compound & space group & functional & remark & result \\
\hline
HfZrCrMo3 intermetallic & R3m & HSE06 hybrid DFT & doubtful: the average over energy may be far from the value at the Fermi level itself, and can even change the other way & average DOS within approximately ±0.2 eV of the Fermi level 0.399 states/eV per atom \\
GaAl6P4As3 & R3m & AK13 & - & mh* (harmonic average over directions) 0.384 m₀ \\
L12 Ir3Ti & Pm-3m & HSEsol & - & wavenumber of the lowest-lying optical phonon at the Brillouin zone centre (negative if imaginary) 140.1 cm^-1 \\
AlPS2Se2 & P1 & HSE06 hybrid DFT & - & computed bandgap energy 2.86 eV \\